First-principles data

At the DFT (PBEsol) level, AgGa2AsTe2 in I-4m2, no. 119 (remark: without LO-TO splitting) shows a highest zone-center phonon of 243 cm-1. According to PET-OMat-S (machine-learned potential), Ag2CuSiSSe3 in Cm (on the lattice of Ag2CdSiSSe3) (remark: without LO-TO splitting) has a highest zone-center phonon of 401 cm-1. According to r2SCAN meta-GGA, HgZn3S4 in Cm, no. 8 (at 1 GPa) (remark: without LO-TO splitting) has a highest zone-center phonon of 338 cm-1. According to r2SCAN meta-GGA, CaHgO2 in P63/mmc (remark: without LO-TO splitting) has a highest zone-center phonon of 735 cm-1. At the PET-OMat-S (machine-learned potential) level, Pd2PtAu in P4/mmm (on the lattice of Pd2CoAu) (remark: without LO-TO splitting) shows a highest zone-center phonon of 222 cm-1. At the HSE06 hybrid DFT level, TiCr2 in Fd-3m, no. 227 (+3% biaxial strain in the (001) plane) (remark: without LO-TO splitting) shows a highest zone-center phonon of 390 cm-1. According to PET-OMat-S+D3(BJ) (machine-learned potential), HgCdSe2 in Cm, no. 8 (on the lattice of HgCdS2) (remark: without LO-TO splitting) has a highest zone-center phonon of 233 cm-1. According to HSE06 hybrid DFT, PdAuSn in F-43m (remark: without LO-TO splitting) has a highest zone-center phonon of 160 cm-1. At the r2SCAN meta-GGA level, Sr2CaIn3Bi6 in C2/m (remark: without LO-TO splitting) shows a highest zone-center phonon of 150 cm-1. At the HSE06 hybrid DFT level, Pb2NH in P-3m1, no. 164 (remark: without LO-TO splitting) shows a highest zone-center phonon of 541 cm-1. According to PET-OMAD-S (machine-learned potential), Nb2Mo3 in R-3m, no. 166 (at 6 GPa) (remark: without LO-TO splitting) has a highest zone-center phonon of 248 cm-1. At the DFT (PBEsol) level, CaAlNO in Pmc21 (remark: without LO-TO splitting) shows a highest zone-center phonon of 713 cm-1.